{"compound": "BaSr5S3I6", "space_group": "Cm, monoclinic", "method": "r2SCAN+D3(BJ)", "heat of formation [eV atom⁻¹]": -2.31}
{"compound": "Sc4Rh2CoPd", "space_group": "R-3m, rhombohedral", "method": "DFT-HSE06", "remark": "doubtful: it includes the strain energy of another functional's geometry", "heat of formation [eV atom⁻¹]": -0.90}
{"compound": "Sc3Zr3MnBiSb", "space_group": "P-6, hexagonal", "method": "DFT-PBEsol", "remark": "doubtful: it relaxed to a cell whose proportions differ from the given one's by over 8%", "heat of formation [eV atom⁻¹]": -0.47}
{"compound": "monoclinic InVO4", "space_group": "C2/m, monoclinic", "method": "r2SCAN+rVV10", "heat of formation [eV atom⁻¹]": -2.29}
{"compound": "CsRbAg2Br6", "space_group": "I-4m2, tetragonal", "method": "DFT-r2SCAN", "heat of formation [eV atom⁻¹]": -1.19}
{"compound": "Pd3Ni3AgAu2In6", "space_group": "R3, rhombohedral", "method": "DFT (LDA)", "remark": "doubtful: it includes the strain energy of another functional's geometry", "heat of formation [eV atom⁻¹]": -0.28}
{"compound": "Ba2AgPd3Zn4", "space_group": "C222, orthorhombic", "method": "DFT-HSE06", "heat of formation [eV atom⁻¹]": -0.49}
{"compound": "HfSnSSe3", "space_group": "Pm, monoclinic", "method": "DFT (LDA)", "remark": "doubtful: it includes the strain energy of another functional's geometry", "heat of formation [eV atom⁻¹]": -0.84}
{"compound": "In3PAsSb", "space_group": "Pm", "method": "PET-MAD-S 1.6+D3(BJ) (machine-learned potential)", "heat of formation [eV atom⁻¹]": -0.28}
{"compound": "CdZn4S2Se3", "space_group": "R3m, rhombohedral", "method": "r2SCAN+SOC", "remark": "doubtful: it includes the strain energy of another functional's geometry", "heat of formation [eV atom⁻¹]": -0.86}
{"compound": "SrCaAg2O4", "space_group": "P-1, triclinic", "method": "DFT (LDA)", "remark": "doubtful: it includes the strain energy of another functional's geometry", "heat of formation [eV atom⁻¹]": -1.79}
{"compound": "K2PbSnAs2", "space_group": "P3m1", "method": "PET-MAD-S 1.6+D3(BJ) (machine-learned potential)", "heat of formation [eV atom⁻¹]": -0.51}
{"compound": "Sr4Zn2N2AsP", "space_group": "Pm, monoclinic", "method": "DFT-PBEsol", "heat of formation [eV atom⁻¹]": -0.86}
{"compound": "Ba6Mg6As5PH6", "space_group": "P31m, trigonal", "method": "DFT-r2SCAN", "heat of formation [eV atom⁻¹]": -0.99}
{"compound": "Ta6CrRu", "space_group": "I4/mmm, tetragonal", "method": "r2SCAN-L", "remark": "doubtful: it includes the strain energy of another functional's geometry", "heat of formation [eV atom⁻¹]": -0.14}
{"compound": "Y2AuAg3", "space_group": "P4mm, tetragonal", "method": "DFT-r2SCAN", "heat of formation [eV atom⁻¹]": -0.50}
{"compound": "LaCuAuGe2", "space_group": "I-4m2, tetragonal", "method": "r2SCAN+rVV10+SOC", "heat of formation [eV atom⁻¹]": -0.64}
{"compound": "Sn2GeSi2", "space_group": "C2/m", "method": "DFT-PBEsol", "heat of formation [eV atom⁻¹]": 0.09}
{"compound": "alpha-cristobalite BeF2", "space_group": "P41212", "method": "DFT-PBEsol", "heat of formation [eV atom⁻¹]": -3.26, "experiment": "BeF2 (amorphous, glass): formation enthalpy -244.3 kcal/mol (298 K, fluorine bomb calorimetry)"}
{"compound": "Hf4AuZnN2", "space_group": "P-6m2, hexagonal", "method": "BEEF-vdW", "remark": "doubtful: it includes the strain energy of another functional's geometry", "heat of formation [eV atom⁻¹]": -0.97}
{"compound": "Zr3VTe8", "space_group": "R-3m, rhombohedral", "method": "SevenNet-l3i5 (machine-learned potential)", "remark": "doubtful: it includes the strain energy of another functional's geometry", "heat of formation [eV atom⁻¹]": -0.73}
{"compound": "K4CdP2", "space_group": "R-3m, rhombohedral", "method": "PET-OMat-S (machine-learned potential)", "heat of formation [eV atom⁻¹]": -0.37}
{"compound": "TiTaWAl", "space_group": "F-43m", "method": "DFT-PBEsol", "heat of formation [eV atom⁻¹]": -0.17}
{"compound": "Sc3PTe", "space_group": "P21/m", "method": "DFT (LDA)", "remark": "doubtful: it includes the strain energy of another functional's geometry", "heat of formation [eV atom⁻¹]": -1.21}
{"compound": "VMoSi4", "space_group": "Cmme, orthorhombic", "method": "AM05", "remark": "doubtful: it includes the strain energy of another functional's geometry", "heat of formation [eV atom⁻¹]": -0.62}
{"compound": "Sr2Pd4P3", "space_group": "I-4m2, tetragonal", "method": "PET-OMat-S (machine-learned potential)", "heat of formation [eV atom⁻¹]": -0.88}
{"compound": "LuBiO3", "space_group": "Pnma", "method": "SevenNet-0+D3(BJ) (machine-learned potential)", "heat of formation [eV atom⁻¹]": -2.56}
{"compound": "FeZn2Al4Ga2", "space_group": "Amm2, orthorhombic", "method": "DFT-HSE06", "remark": "doubtful: it includes the strain energy of another functional's geometry", "heat of formation [eV atom⁻¹]": 0.09}
{"compound": "Ti2NiP", "space_group": "P2_1/m, monoclinic", "method": "DFT-PBEsol", "heat of formation [eV atom⁻¹]": -0.95}
{"compound": "Cd4HgS4Se", "space_group": "Imm2, orthorhombic", "method": "optB88-vdW", "remark": "doubtful: it includes the strain energy of another functional's geometry", "heat of formation [eV atom⁻¹]": -0.64}
{"compound": "Ag2CuSnTe4", "space_group": "I-42m, tetragonal", "method": "MACE-MPA-0 (machine-learned potential)", "heat of formation [eV atom⁻¹]": -0.15}
{"compound": "Tb2Co2Al", "space_group": "Immm, orthorhombic", "method": "DFT-r2SCAN", "remark": "doubtful: it includes the strain energy of another functional's geometry", "heat of formation [eV atom⁻¹]": -0.26}